Computed values

| Compound | Space group | System | Theory | Remark | Result |
|---|---|---|---|---|---|
| tetragonal Li2InAs | No. 123 | - | MS2 | doubtful: it includes the strain energy of another functional's geometry | heat of formation -0.36 eV atom⁻¹ |
| TiS2 | - | sheet, two layers, turned 180°, S over S | LDA (VWN) | - | electronic DOS in a window of about ±0.2 eV centered on the Fermi energy 0.160 states/eV per atom |
| B2 MgLi | No. 221 | - | PBE+D4 | - | volume per atom 19.9 Å³/atom |
| HfScN2 | P4/mmm | 1 + 1 superlattice | LDA | - | density 9.527 g/cm^3; nearest-neighbor distance averaged over all atoms 2.220 Å; cell parameter a 3.142 Å; cell parameter along the c axis 4.439 Å; average bond length from Sc to its 6 closest atoms 2.221 Å; average bond length from Hf to its 6 closest atoms 2.221 Å |